Calculated properties

An O atom (bonded to 2 In, 1 Ga and 1 Zn at 1.92 to 2.18 Å) in low-density a-InGaZnO4 (ρ = 5.53 g/cm³) (pristine, quenched model 2) was studied in HSE06 on r²SCAN geometries (remark: such values missed their lab check; a learned potential made the glass), where its ¹⁷O quadrupole coupling C_Q (eQV_zz/h) equals -2.60 MHz. An O atom (bonded to 3 In and 1 Ga at 1.86 to 2.39 Å) in amorphous indium gallium zinc oxide with an atomic ratio of In:Ga:Zn = 5:1:3 (pristine, quenched model 2) was studied in LAK on r²SCAN geometries (remark: such values missed their lab check; a learned potential made the glass; the sign means little, as η is near 1), where its ¹⁷O quadrupole coupling C_Q (eQV_zz/h) equals -1.60 MHz. Within LAK on r²SCAN geometries, an O atom (bonded to 2 In, 1 Ga and 1 Zn at 2.02 to 2.31 Å) in amorphous indium gallium zinc oxide with an atomic ratio of In:Ga:Zn = 1:3:2 (pristine, quenched model 1) (remark: such values missed their lab check; a learned potential made the glass) is found to have a ¹⁷O quadrupole coupling C_Q (eQV_zz/h) of 2.93 MHz. Within r2SCAN meta-GGA, an O atom (bonded to 4 In; 3.26 Å from the defect) at an O vacancy holding two H (charge +2; as one H on metal and a hydroxyl; the missing O was bonded to 1 In, 1 Ga and 1 Zn; nearest metals Ga at 1.8 Å, Zn at 2.1 Å, In at 2.1 Å, Ga at 3.0 Å and Zn at 3.6 Å) in amorphous In-Ga-Zn oxide (In:Ga:Zn = 2:1:1) (remark: such values missed their lab check; a learned potential made the glass; includes a lasting rearrangement of the glass) is found to have a ¹⁷O quadrupole coupling C_Q (eQV_zz/h) of -1.34 MHz and an asymmetry parameter of the nuclear quadrupole interaction of 0.85. An O atom (bonded to 1 In and 3 Zn; 2.92 Å from the defect) at an O vacancy holding two H (charge 0; as two H on metals; the missing O was bonded to 3 In; nearest metals In at 2.0 Å, In at 2.2 Å, In at 2.5 Å, Zn at 2.6 Å and In at 3.6 Å) in amorphous indium gallium zinc oxide with an atomic ratio of In:Ga:Zn = 3:1:1 was studied in HSE06 on r²SCAN geometries (remark: such values missed their lab check; a learned potential made the glass), where its ¹⁷O quadrupole coupling C_Q (eQV_zz/h) equals 3.96 MHz. An O atom (bonded to 1 Ga and 3 Zn; 3.13 Å from the defect) at an O vacancy holding one H (charge -1; as H on metal; the missing O was bonded to 1 Ga and 3 Zn; nearest metals Ga at 1.8 Å, Zn at 1.9 Å, Zn at 2.2 Å, Zn at 2.6 Å and Zn at 3.3 Å) in amorphous indium gallium zinc oxide with an atomic ratio of In:Ga:Zn = 1:3:6 was studied in LAK on r²SCAN geometries (remark: such values missed their lab check; a learned potential made the glass; metals trap two of the electrons, and in HSE06 such forms are almost never as stable as charge +1), where its ¹⁷O quadrupole coupling C_Q (eQV_zz/h) equals 3.43 MHz. An O atom (neighbours Zn at 1.93 Å (which has 4 O), In at 2.19 Å (4 O), In at 2.31 Å (6 O), In at 2.36 Å (7 O); 3.24 Å from the defect) at interstitial H (charge -1; as H on metal; nearest metals In at 1.8 Å, Zn at 2.3 Å, Zn at 2.7 Å, Zn at 2.9 Å and Zn at 3.0 Å) in a-In-Zn-O (cation ratio In:Zn = 1:1) was studied in LAK on r²SCAN geometries (remark: such values missed their lab check; a learned potential made the glass; usually not the lowest form at this charge; includes a lasting rearrangement of the glass), where its ¹⁷O quadrupole coupling C_Q (eQV_zz/h) equals 3.04 MHz and its asymmetry parameter of the nuclear quadrupole interaction equals 0.25. An O atom (bonded to 1 Ga and 2 Zn; 3.12 Å from the defect) at an O vacancy (charge 0; the missing O was bonded to 2 In, 1 Ga and 1 Zn; nearest metals In at 1.9 Å, In at 2.2 Å, Ga at 2.4 Å, Zn at 3.0 Å and Zn at 3.4 Å) in amorphous indium gallium zinc oxide with an atomic ratio of In:Ga:Zn = 2:1:3 was studied in r2SCAN meta-GGA (remark: such values missed their lab check; a learned potential made the glass; includes a lasting rearrangement of the glass), where its ¹⁷O quadrupole coupling C_Q (eQV_zz/h) equals 2.94 MHz and its asymmetry parameter of the nuclear quadrupole interaction equals 0.54. Within r2SCAN meta-GGA, an O atom (bonded to 2 In and 1 Ga at 1.81 to 2.13 Å) in amorphous In-Ga oxide (In:Ga = 2:1) (defect-free, quenched sample 1) (remark: such values missed their lab check; a learned potential made the glass) is found to have a ¹⁷O quadrupole coupling C_Q (eQV_zz/h) of 5.96 MHz and an asymmetry parameter of the nuclear quadrupole interaction of 0.44. Within HSE06 on r²SCAN geometries, an O atom (bonded to 3 Ga at 1.80 to 2.17 Å) in a-Ga-Zn-O (cation ratio Ga:Zn = 2:1) (pristine, quenched model 1) (remark: such values missed their lab check; a learned potential made the glass) is found to have a ¹⁷O quadrupole coupling C_Q (eQV_zz/h) of 5.48 MHz. Within HSE06 on r²SCAN geometries, an O atom (bonded to 3 In and 1 Ga; 2.61 Å from the defect) at an O vacancy holding two H (charge +2; as one H on metal and a hydroxyl; the missing O was bonded to 3 In and 1 Zn; nearest metals Zn at 1.9 Å, In at 2.1 Å, In at 2.2 Å, In at 2.4 Å and In at 3.6 Å) in amorphous indium gallium zinc oxide with an atomic ratio of In:Ga:Zn = 4:1:1 (remark: such values missed their lab check; a learned potential made the glass) is found to have a ¹⁷O quadrupole coupling C_Q (eQV_zz/h) of 2.90 MHz. An O atom (bonded to 4 Zn; 3.66 Å from the defect) at an O vacancy holding two H (charge +2; as one H on metal and a hydroxyl; the missing O was bonded to 4 Zn; nearest metals Zn at 2.0 Å, Zn at 2.3 Å, Zn at 2.3 Å, Zn at 2.3 Å and Zn at 3.5 Å) in amorphous indium gallium zinc oxide with an atomic ratio of In:Ga:Zn = 1:1:4 was studied in HSE06 on r²SCAN geometries (remark: such values missed their lab check; a learned potential made the glass), where its ¹⁷O quadrupole coupling C_Q (eQV_zz/h) equals 1.85 MHz. An O atom (bonded to 2 In and 2 Zn; to 1 In and 2 Zn without the defect; 2.80 Å from the defect) at interstitial H (charge -1; as H on metal; nearest metals In at 1.8 Å, Zn at 2.2 Å, Zn at 2.5 Å, Zn at 3.2 Å and In at 3.3 Å) in amorphous indium gallium zinc oxide with an atomic ratio of In:Ga:Zn = 5:1:6 was studied in HSE06 on r²SCAN geometries (remark: such values missed their lab check; a learned potential made the glass; usually not the lowest form at this charge), where its ¹⁷O quadrupole coupling C_Q (eQV_zz/h) equals 2.98 MHz. An O atom (bonded to 2 In and 1 Ga; 2.81 Å from the defect) at an O vacancy holding two H (charge 0; as two H on metals; the missing O was bonded to 1 In and 2 Ga; nearest metals Ga at 1.8 Å, In at 2.1 Å, Ga at 2.9 Å, Ga at 3.0 Å and Ga at 3.3 Å) in a-In-Ga-O (cation ratio In:Ga = 1:1) was studied in LAK on r²SCAN geometries (remark: such values missed their lab check; a learned potential made the glass; includes a lasting rearrangement of the glass), where its ¹⁷O quadrupole coupling C_Q (eQV_zz/h) equals 5.23 MHz. Within HSE06 on r²SCAN geometries, an O atom (bonded to 2 In and 2 Zn; 2.51 Å from the defect) at interstitial H (charge -1; as a hydroxyl; nearest metals Ga at 2.4 Å, In at 2.4 Å, Zn at 2.5 Å, Zn at 2.7 Å and In at 3.1 Å) in amorphous indium gallium zinc oxide with an atomic ratio of In:Ga:Zn = 2:2:1 (remark: such values missed their lab check; a learned potential made the glass; metals trap two of the electrons, and in HSE06 such forms are almost never as stable as charge +1; includes a lasting rearrangement of the glass) is found to have a ¹⁷O quadrupole coupling C_Q (eQV_zz/h) of 3.55 MHz. An O atom (bonded to 3 In; to 3 In and 1 Ga without the defect; 2.63 Å from the defect) at an O vacancy holding one H (charge -1; as H on metal; the missing O was bonded to 2 In and 2 Zn; nearest metals In at 2.2 Å, In at 2.2 Å, Zn at 2.5 Å, Zn at 2.9 Å and Zn at 3.0 Å) in amorphous indium gallium zinc oxide with an atomic ratio of In:Ga:Zn = 2:1:2 was studied in HSE06 on r²SCAN geometries (remark: such values missed their lab check; a learned potential made the glass; it may ionize in a larger cell; metals trap two of the electrons, and in HSE06 such forms are almost never as stable as charge +1; includes a lasting rearrangement of the glass; the sign means little, as η is near 1), where its ¹⁷O quadrupole coupling C_Q (eQV_zz/h) equals 3.40 MHz. Within LAK on r²SCAN geometries, an O atom (bonded to 2 In, 1 Ga and 1 Zn; to 2 In and 1 Zn without the defect; 3.63 Å from the defect) at an O vacancy holding one H (charge -1; as H on metal; the missing O was bonded to 2 In and 1 Ga; nearest metals Ga at 1.8 Å, In at 2.2 Å, In at 2.2 Å, Ga at 3.4 Å and In at 3.5 Å) in amorphous In-Ga-Zn oxide (In:Ga:Zn = 2:3:1) (remark: such values missed their lab check; a learned potential made the glass; it may ionize in a larger cell; metals trap two of the electrons, and in HSE06 such forms are almost never as stable as charge +1; includes a lasting rearrangement of the glass; the sign means little, as η is near 1) is found to have a ¹⁷O quadrupole coupling C_Q (eQV_zz/h) of -3.04 MHz. Within LAK on r²SCAN geometries, an O atom (bonded to 1 In, 1 Ga and 1 Zn; 2.66 Å from the defect) at an O vacancy (charge +2; the missing O was bonded to 3 Ga; nearest metals Ga at 2.0 Å, Ga at 2.1 Å, Ga at 2.2 Å, Ga at 2.9 Å and Ga at 3.5 Å) in amorphous indium gallium zinc oxide with an atomic ratio of In:Ga:Zn = 1:4:1 (remark: such values missed their lab check; a learned potential made the glass; includes a lasting rearrangement of the glass) is found to have a ¹⁷O quadrupole coupling C_Q (eQV_zz/h) of -5.10 MHz. An O atom (of a hydroxyl; neighbours Ga at 1.96 Å (which has 5 O), Ga at 2.12 Å (4 O); H at 0.967 Å; 0.97 Å from the defect) at interstitial H (charge -1; as a hydroxyl; nearest metals Ga at 2.4 Å, Ga at 2.7 Å, Ga at 3.6 Å, Ga at 3.7 Å and Ga at 3.7 Å) in Ga2O3 with an amorphous structure was studied in LAK on r²SCAN geometries (remark: such values missed their lab check; a learned potential made the glass; metals trap two of the electrons, and in HSE06 such forms are almost never as stable as charge +1), where its ¹⁷O quadrupole coupling C_Q (eQV_zz/h) equals -7.52 MHz and its asymmetry parameter of the nuclear quadrupole interaction equals 0.47. An O atom (bonded to 3 In and 1 Zn at 1.89 to 2.21 Å) in amorphous indium gallium zinc oxide with an atomic ratio of In:Ga:Zn = 10:1:1 (pristine, quenched model 4) was studied in LAK on r²SCAN geometries (remark: such values missed their lab check; a learned potential made the glass), where its ¹⁷O quadrupole coupling C_Q (eQV_zz/h) equals -0.50 MHz. Within r2SCAN meta-GGA, an O atom (bonded to 1 In, 1 Ga and 2 Zn; to 1 In, 1 Ga and 1 Zn without the defect; 3.47 Å from the defect) at an O vacancy holding two H (charge +2; as one H on metal and a hydroxyl; the missing O was bonded to 2 In and 2 Zn; nearest metals In at 2.0 Å, Zn at 2.5 Å, In at 2.8 Å, Zn at 3.1 Å and Zn at 3.5 Å) in amorphous indium gallium zinc oxide with an atomic ratio of In:Ga:Zn = 1:1:2 (remark: such values missed their lab check; a learned potential made the glass) is found to have a ¹⁷O quadrupole coupling C_Q (eQV_zz/h) of -1.03 MHz and an asymmetry parameter of the nuclear quadrupole interaction of 0.56. An O atom (bonded to 4 In; 2.35 Å from the defect) at an O vacancy (charge 0; the missing O was bonded to 3 In and 1 Zn; nearest metals Zn at 1.5 Å, In at 2.0 Å, In at 2.4 Å, In at 2.7 Å and In at 3.4 Å) in amorphous indium gallium zinc oxide with an atomic ratio of In:Ga:Zn = 3:1:2 was studied in HSE06 on r²SCAN geometries (remark: such values missed their lab check; a learned potential made the glass; includes a lasting rearrangement of the glass), where its ¹⁷O quadrupole coupling C_Q (eQV_zz/h) equals 2.01 MHz. Within HSE06 on r²SCAN geometries, an O atom (of a hydroxyl; neighbours In at 2.14 Å (which has 5 O), In at 2.22 Å (6 O); H at 0.974 Å; 0.97 Å from the defect) at interstitial H (charge -1; as a hydroxyl; nearest metals In at 2.6 Å, In at 2.7 Å, In at 3.0 Å, Zn at 3.0 Å and In at 3.2 Å) in amorphous indium gallium zinc oxide with an atomic ratio of In:Ga:Zn = 4:2:3 (remark: such values missed their lab check; a learned potential made the glass; metals trap two of the electrons, and in HSE06 such forms are almost never as stable as charge +1) is found to have a ¹⁷O quadrupole coupling C_Q (eQV_zz/h) of -5.89 MHz and an asymmetry parameter of the nuclear quadrupole interaction of 0.44.